DFT results

Compound	Space group	Case	Method	Result
V12AlSn3	Pmmm	-	DFT-r2SCAN	longest distance from Al to its first shell of neighbours 2.718 Å
Co2AgPd	P2/m	+0.5% uniaxial strain along [001]	DFT-PBEsol	density of states within about 0.2 eV of the Fermi level 1.199 states/eV per atom; mean Fermi velocity 2.754 10⁵ m/s; spin polarisation near the Fermi level -74.82 %; largest spin moment on one atom 1.812 μB; energy relative to the unstrained cell 0.176 meV/atom; uniaxial stress, positive in tension 0.978 GPa